Simulation summary

compound & symmetry & system & method & remark & surface energy [J/m2] \\
\hline
Sr$_{4}$Ca$_{3}$ & I4/mmm & (110) surface, film thickness 9.7 Å & DFT-HSE06 & doubtful: it includes the strain energy of another functional's geometry & 0.4 \\
ordered CuIn$_{0.5}$Al$_{0.5}$Se$_{2}$ & I$\bar{4}$2m & (100) surface, film thickness 11.3 Å & DFT-r2SCAN & doubtful: it includes the strain energy of another functional's geometry & 0.7 \\
elpasolite Rb$_{2}$NaCrF$_{6}$ & - & (110) surface, film thickness 11.9 Å & SevenNet-0 (machine-learned potential) & - & 0.4 \\
Sc$_{2}$Pd$_{2}$Ag & P4/mbm & (100) surface, film thickness 14.7 Å & PET-OMAD-S (machine-learned potential) & - & 1.5 \\
Rh$_{2}$In$_{9}$ & P2$_{1}$/c & (001) surface, film thickness 14.5 Å & PET-OMAD-S (machine-learned potential) & - & 0.9 \\
Fe$_{2}$Co$_{2}$PtNi & P$\bar{3}$m1 & (10$\bar{1}$0) surface, film thickness 14.0 Å & HSEsol & doubtful: it includes the strain energy of another functional's geometry & 2.5 \\
BeGeN2 & Pna21 & (100) surface, 12.9 Å film & optB86b-vdW & doubtful: it includes the strain energy of another functional's geometry & 2.4 \\
AuCu$_{3}$Al$_{2}$ & I4$_{1}$/amd & (001) surface, film thickness 11.5 Å & DFT-PBEsol & - & 1.8 \\